First-principles data

monoclinic ordered Sn0.25Ge0.75 [C2/m, no. 12] | PBEsol (remark: doubtful: it relaxed to a cell whose proportions differ from the given one's by over 8%) | density of states within about 0.4 eV of the Fermi level 0.091 states/eV per atom
RhPt3Al4 [R3], neutral Rh vacancy, 32-atom cell | r2SCAN+SOC | density of states within about 0.4 eV of the Fermi level 0.352 states/eV per atom
trigonal La3NiAl5 [P31m, no. 157], Si_Al defect (9-fold site), 1 out of 15 | r2SCAN+rVV10+SOC | density of states within about 0.4 eV of the Fermi level 0.589 states/eV per atom
HfCu4Zn [F-43m], Zr substituting for Hf, 1 in 4 | r2SCAN | density of states within about 0.4 eV of the Fermi level 0.281 states/eV per atom